First-principles data

Q: What does r²SCAN give for TiNiIn (P63/mmc) (remark: metallic, and in good metals electrons carry most of the heat)?
A: The electronic thermal conductivity by Wiedemann Franz at 300 K is 19 W/(m K), the bulk over shear modulus is 2.29, the longitudinal sound speed is 5.27 km/s, the transverse sound speed is 2.77 km/s, the mean sound speed is 3.10 km/s, the Debye temperature is 369 K and the minimum lattice thermal conductivity is 0.96 W/(m K).

Task: estimate the r²SCAN result for TiRh4Al5 (P4/mmm) (remark: metallic, and in good metals electrons carry most of the heat).
Answer: electronic thermal conductivity by Wiedemann Franz at 300 K 45 W/(m K), bulk over shear modulus 1.75, longitudinal sound speed 6.65 km/s, transverse sound speed 3.79 km/s, mean sound speed 4.21 km/s, Debye temperature 523 K and minimum lattice thermal conductivity 1.4 W/(m K)

Task: estimate the r²SCAN result for CaLaN4 (C2) (remark: metallic, and in good metals electrons carry most of the heat).
Answer: electronic thermal conductivity by Wiedemann Franz at 300 K 31 W/(m K), bulk over shear modulus 2.36, longitudinal sound speed 5.29 km/s, transverse sound speed 2.75 km/s, mean sound speed 3.08 km/s, Debye temperature 381 K and minimum lattice thermal conductivity 1.0 W/(m K)

Q: What does r²SCAN give for La3Cu2Ge4 (C2/m) (remark: metallic, and in good metals electrons carry most of the heat)?
A: The electronic thermal conductivity by Wiedemann Franz at 300 K is 11 W/(m K), the bulk over shear modulus is 1.52, the longitudinal sound speed is 4.78 km/s, the transverse sound speed is 2.83 km/s, the mean sound speed is 3.14 km/s, the Debye temperature is 331 K and the minimum lattice thermal conductivity is 0.73 W/(m K).